We ran PBEsol on a (101) film of TaRu5Si4 (about 9 Å thick (on the ordered crystal's own axes), with Ir for the outermost Ru) and found that its DOS near EF (about ±0.2 eV) is 0.404 states/eV per atom.